Computed values

Ti2NbNi (space group Cmmm)
functional: r2SCAN
length of lattice vector a: 4.367 angstrom
cell parameter along the b axis: 4.368 angstrom
unit cell dimension c: 6.437 angstrom
ρ: 6.689 g/cm³
average nearest-neighbour interatomic distance: 2.675 angstrom
avg. distance from Ni to its 8 NNs: 2.636 angstrom

Cu4S3O (space group I-42m), at 5 GPa
functional: r2SCAN
lowest Γ-point phonon frequency excluding acoustic modes (imaginary reported as negative): 92.04 cm⁻¹

LaNiSn (space group P63/mmc)
functional: r2SCAN
remark: doubtful: it relaxed to a cell whose proportions differ from the given one's by over 8%
volume per atom: 24 Å³ per atom

SrAu2AgZn2 (space group P-3m1)
functional: PBEsol
formation energy per atom: -0.4 eV/atom

Cr4Ru (space group I4/m), +1% biaxial strain in the (001) plane
functional: revTPSS
calculated energy band gap: 0.0 eV

BeMg3Te4 (space group I-42m)
functional: GW (G0W0@r2SCAN)
calculated lowest direct band-gap energy E_dir: 3.622 eV

Mg2SnGeP4 (space group I-4)
functional: SCAN+rVV10
remark: doubtful
electron band mass: 0.42 m₀

LiAgIn2Se3S (space group P1)
functional: LDA
remark: doubtful: it includes the strain energy of another functional's geometry
energy relative to the composition-weighted average of LiAgIn2S4 and LiAgIn2Se4 in their I-4 forms: 1.284 meV atom⁻¹